PtPdV [Fddd, no. 70]; hybrid DFT (HSE06) (remark: doubtful: it includes the strain energy of another functional's geometry); energy relative to the Pmmm order -7.131 meV/atom